- Ta2VCN2 in Amm2: PET-MAD-S 1.6 (machine-learned potential) volume per atom 11.1 Å³/atom